First-principles data

Ta5Cu in C2/m by HSE12s => calculated band gap 0.00 eV
beta-lutetium pyrosilicate, at 4 GPa by DFT-PBEsol (remark: without LO-TO splitting) => highest zone-center phonon frequency 1098 cm⁻¹
chalcopyrite zinc germanium arsenide, +1.2% (110) biaxial strain by DFT-PBEsol => energy relative to the unstrained cell 2.853 meV/atom, mean in-plane stress, positive in tension 1.677 GPa
NiGe2 in Fm-3m by DFT-r2SCAN => lattice constant a 5.684 Å, density 7.378 g/cm³, mean distance to the nearest neighbour 2.461 Å, mean distance from Ge to its 4 nearest neighbours 2.461 Å
orthorhombic TaNb3Ni2 in Amm2, #38 by MACE-MPA-0 (machine-learned potential) => bulk modulus 195 GPa
Bi2Sb4O8Se in P-1 by DD-r²SCANH+SOC => calculated band gap 2.94 eV
Mo2ReSSe5 in Cm, -2.4% biaxial strain in the (001) plane by r²SCAN+D3(BJ) => density of states within about 0.2 eV of the Fermi level 0.416 states/eV per atom, mean in-plane stress, positive in tension -4.223 GPa
monoclinic TaNb3N4O4 in Cm, #8 by MACE-MPA-0 (machine-learned potential) => volume 14.1 Å³ per atom